{"formula": "Be₃Ni", "sg": "Pmma", "xc": "DFT-r2SCAN", "ρ_calc [g/cm^3]": 4.27, "decomposition energy ΔE_d (compound minus competing phases) [meV atom⁻¹]": 9, "crystal binding energy relative to isolated atoms [eV atom⁻¹]": 4.30, "N(E_F) [per eV per atom]": 0.21}
{"formula": "Bi₂CaHg₂Na₂Sr", "sg": "I4̄2d", "xc": "r2SCAN+rVV10", "ρ_calc [g/cm^3]": 7.19, "decomposition energy ΔE_d (compound minus competing phases) [meV atom⁻¹]": 0, "crystal binding energy relative to isolated atoms [eV atom⁻¹]": 2.32}
{"formula": "CF₄ (tetrafluoromethane)", "sg": "I4̄3m", "xc": "r2SCAN+rVV10", "ρ_calc [g/cm^3]": 2.22, "decomposition energy ΔE_d (compound minus competing phases) [meV atom⁻¹]": 10, "crystal binding energy relative to isolated atoms [eV atom⁻¹]": 4.24}
{"formula": "SiO₂ (silicon dioxide)", "sg": "P4₂/n", "xc": "DFT-r2SCAN", "ρ_calc [g/cm^3]": 3.22, "decomposition energy ΔE_d (compound minus competing phases) [meV atom⁻¹]": 118, "crystal binding energy relative to isolated atoms [eV atom⁻¹]": 6.35, "experiment": "SiO2 (amorphous, fused quartz fiber): density = 2.2 g/cm³; SiO2 (quartz, P3121): cohesive energy = 446 kcal/mol (298 K)"}
{"formula": "MgIn₂O₄ (magnesium indium oxide)", "sg": "R3m", "xc": "DFT-r2SCAN", "ρ_calc [g/cm^3]": 5.81, "decomposition energy ΔE_d (compound minus competing phases) [meV atom⁻¹]": 100, "crystal binding energy relative to isolated atoms [eV atom⁻¹]": 4.62}
{"formula": "GaGe₃Si₄", "sg": "Pmm2", "xc": "DFT-r2SCAN", "ρ_calc [g/cm^3]": 3.88, "decomposition energy ΔE_d (compound minus competing phases) [meV atom⁻¹]": 52, "crystal binding energy relative to isolated atoms [eV atom⁻¹]": 4.09, "N(E_F) [per eV per atom]": 0.22}
{"formula": "Zr4Au2B", "sg": "Fd-3m", "xc": "DFT-PBEsol", "ρ_calc [g/cm^3]": 9.89, "decomposition energy ΔE_d (compound minus competing phases) [meV atom⁻¹]": 92, "N(E_F) [per eV per atom]": 1.03}
{"formula": "NbO₅V", "sg": "P4", "xc": "r2SCAN+rVV10", "ρ_calc [g/cm^3]": 4.13, "decomposition energy ΔE_d (compound minus competing phases) [meV atom⁻¹]": 15, "crystal binding energy relative to isolated atoms [eV atom⁻¹]": 6.43}
{"formula": "CuBe2BS4", "sg": "Pmn21", "xc": "DFT-r2SCAN", "ρ_calc [g/cm^3]": 3.20, "decomposition energy ΔE_d (compound minus competing phases) [meV atom⁻¹]": 4, "crystal binding energy relative to isolated atoms [eV atom⁻¹]": 4.50}
{"formula": "Ba₂CoKO₆", "sg": "Ibam", "xc": "r2SCAN+U", "ρ_calc [g/cm^3]": 4.68}
{"formula": "Hf2TaPt6", "sg": "P4/mmm", "xc": "DFT-r2SCAN", "ρ_calc [g/cm^3]": 19.38, "decomposition energy ΔE_d (compound minus competing phases) [meV atom⁻¹]": 49, "crystal binding energy relative to isolated atoms [eV atom⁻¹]": 7.09, "N(E_F) [per eV per atom]": 0.39}
{"formula": "HKMnTe", "sg": "Cmcm", "xc": "r2SCAN+rVV10", "ρ_calc [g/cm^3]": 3.64, "decomposition energy ΔE_d (compound minus competing phases) [meV atom⁻¹]": 148, "crystal binding energy relative to isolated atoms [eV atom⁻¹]": 2.85}
{"formula": "Co4RuBe20Al4Si", "sg": "R3m", "xc": "DFT-r2SCAN", "ρ_calc [g/cm^3]": 4.12, "decomposition energy ΔE_d (compound minus competing phases) [meV atom⁻¹]": 9}
{"formula": "GeNi₅O₈", "sg": "C2/m", "xc": "r2SCAN+U", "ρ_calc [g/cm^3]": 5.85}
{"formula": "Si (silicon)", "xc": "DFT-r2SCAN", "ρ_calc [g/cm^3]": 2.31, "decomposition energy ΔE_d (compound minus competing phases) [meV atom⁻¹]": 0, "crystal binding energy relative to isolated atoms [eV atom⁻¹]": 4.67, "experiment": "density = 2.3 g/cm³ (298 K, rounded value), cohesive energy = 4.62 eV per atom"}
{"formula": "zinc-blende GaN", "sg": "F-43m", "xc": "DFT-r2SCAN", "ρ_calc [g/cm^3]": 6.11, "decomposition energy ΔE_d (compound minus competing phases) [meV atom⁻¹]": 7, "crystal binding energy relative to isolated atoms [eV atom⁻¹]": 4.46, "experiment": "density = 6.095 g/cm³ (zincblende); GaN (wurtzite, P63mc): cohesive energy = 4.64 eV per atom"}
{"formula": "As₂BaRu₃", "sg": "P6/mmm", "case": "spin-paired calculation", "xc": "DFT-r2SCAN", "ρ_calc [g/cm^3]": 8.91, "crystal binding energy relative to isolated atoms [eV atom⁻¹]": 4.77, "N(E_F) [per eV per atom]": 0.543}
{"formula": "Ac₄InTe₃", "sg": "Pm3̄m", "xc": "r2SCAN+rVV10", "ρ_calc [g/cm^3]": 7.69, "decomposition energy ΔE_d (compound minus competing phases) [meV atom⁻¹]": -5, "crystal binding energy relative to isolated atoms [eV atom⁻¹]": 4.68, "N(E_F) [per eV per atom]": 0.27}
{"formula": "2H-tungsten telluride", "sg": "P6₃/mmc", "xc": "r2SCAN+rVV10", "ρ_calc [g/cm^3]": 9.46, "crystal binding energy relative to isolated atoms [eV atom⁻¹]": 4.55, "experiment": "WTe2 (Pmn21): density = 9.4 g/cm³"}
{"formula": "Cd₂HgSe₄Zn", "sg": "I4̄2m", "xc": "DFT-r2SCAN", "ρ_calc [g/cm^3]": 6.13, "decomposition energy ΔE_d (compound minus competing phases) [meV atom⁻¹]": 8, "crystal binding energy relative to isolated atoms [eV atom⁻¹]": 2.43}
{"formula": "Hf₃O₁₂Pb₄Ti", "sg": "Pc", "xc": "DFT-r2SCAN", "ρ_calc [g/cm^3]": 9.54, "crystal binding energy relative to isolated atoms [eV atom⁻¹]": 6.16}
{"formula": "AlBiCd₂Cl₄", "sg": "I4₁/amd", "xc": "DFT-r2SCAN", "ρ_calc [g/cm^3]": 3.72, "decomposition energy ΔE_d (compound minus competing phases) [meV atom⁻¹]": 52, "crystal binding energy relative to isolated atoms [eV atom⁻¹]": 2.76}
{"formula": "As₂Sc₃Te", "sg": "P3̄m1", "xc": "r2SCAN+rVV10", "ρ_calc [g/cm^3]": 5.22, "decomposition energy ΔE_d (compound minus competing phases) [meV atom⁻¹]": 24, "crystal binding energy relative to isolated atoms [eV atom⁻¹]": 5.12, "N(E_F) [per eV per atom]": 0.27}
{"formula": "YbRu2Ir2Sb12", "sg": "C2/m", "xc": "DFT-r2SCAN", "ρ_calc [g/cm^3]": 9.05, "decomposition energy ΔE_d (compound minus competing phases) [meV atom⁻¹]": 2, "crystal binding energy relative to isolated atoms [eV atom⁻¹]": 3.92, "N(E_F) [per eV per atom]": 0.01}